amorphous InGaZnO_x (In/Ga/Zn molar ratio 2/1/1), In atom (bonded to 5 O; 2.64 Å from the defect) at an O vacancy with one H 3.7 Å away (charge -1; as H on metal; the missing O was bonded to 1 In, 1 Ga and 1 Zn; the metals nearest to the vacant site are In at 2.2 Å, In at 2.6 Å, Ga at 3.3 Å, Zn at 3.6 Å and Ga at 3.8 Å) | DFT-r2SCAN (remark: such values missed their lab check, which had only other elements; a learned potential made the glass; it may ionize in a larger cell; metals trap two of the electrons, and in HSE06 such forms are almost never as stable as charge +1; includes a lasting rearrangement of the glass) | nuclear quadrupole interaction constant C_Q(¹¹⁵In): -245 MHz | asymmetry η_Q of the quadrupole coupling tensor: 0.56
the aqueous cleavage of the Si-N bond of Si(OH)3-NH2 (a cluster model of silicon nitride) by H3PO4, no further explicit waters, etchant at 1 mol/L, associative path | PBE0-D3(BJ)/SMD//B3LYP-D4 (remark: this method missed its lab check; the change with temperature is unreliable; ωB97M-V's Si-N barriers are far below those from measured etch rates) | base-10 logarithm of the per-bond Eyring rate in s⁻¹ at 80 °C and an etchant concentration of 1 mol L⁻¹: 9.5 | base-10 logarithm of the per-bond Eyring rate in s⁻¹ at 160 °C and an etchant concentration of 1 mol L⁻¹: 10.5